| compound | symmetry | system | method | volume per atom [Å³/atom] |
|---|---|---|---|---|
| ordered Ta5Ge1.5Si1.5 | Fmm2 | uniaxial strain ε = +2.4% along [100] | MACE-MPA-0 (machine-learned potential) | 16.3 |